r²SCAN + a Boltzmann size-effect model run on TiAl3-type Pd3Ta, (001) top surface, current along [100], single crystal with fully diffuse surfaces (remark: not checked against measurements; its bulk resistivity comes from a calculation that missed its lab check) finished: square-wire resistivity at 295 K and 5 nm linewidth = 27.8 μΩ·cm, square-wire resistivity at 295 K and 10 nm linewidth = 19.1 μΩ·cm, square-wire resistivity at 295 K and 20 nm linewidth = 14.2 μΩ·cm
r²SCAN + a Boltzmann size-effect model run on Ru2Si (Pnma), (110) top surface, current in that plane and perpendicular to [1-10], single crystal with fully diffuse surfaces (remark: not checked against measurements; its bulk resistivity comes from a calculation that missed its lab check) finished: square-wire resistivity at 295 K and 5 nm linewidth = 76.6 μΩ·cm, square-wire resistivity at 295 K and 10 nm linewidth = 61.1 μΩ·cm, square-wire resistivity at 295 K and 20 nm linewidth = 53.5 μΩ·cm
r²SCAN + a Boltzmann size-effect model run on SnPd2Li (Fm-3m), (111) top surface, current in that plane and perpendicular to [10-1], single crystal with fully diffuse surfaces (remark: not checked against measurements; its bulk resistivity comes from a calculation that missed its lab check; the phonons aren't converged; the lattice has imaginary phonons at 295 K in one or more functionals) finished: square-wire resistivity at 295 K and 5 nm linewidth = 25.2 μΩ·cm, square-wire resistivity at 295 K and 10 nm linewidth = 17.2 μΩ·cm, square-wire resistivity at 295 K and 20 nm linewidth = 13.1 μΩ·cm
r²SCAN + a Boltzmann size-effect model run on hexagonal rhenium diboride, averaged over orientations, single crystal with fully diffuse surfaces (remark: not checked against measurements; its bulk resistivity comes from a calculation that missed its lab check) finished: square-wire resistivity at 295 K and 5 nm linewidth = 38.3 μΩ·cm, square-wire resistivity at 295 K and 10 nm linewidth = 23.7 μΩ·cm, square-wire resistivity at 295 K and 20 nm linewidth = 16.3 μΩ·cm, square-wire resistivity at 295 K and 50 nm linewidth = 11.9 μΩ·cm